First-principles data

| Crystal | Space group | System | Method | Closest nitrogen–hafnium distance, charge state -1 [Å] | Magnitude of the N displacement from its lattice site for defect charge -1 [Å] |
|---|---|---|---|---|---|
| HfO2 | Pca21 | N on O's site, on the 4a site with 3 Hf + 1 O neighbours at a mean 2.21 Å | DD-RSH-CAM | 2.00 | 0.04 |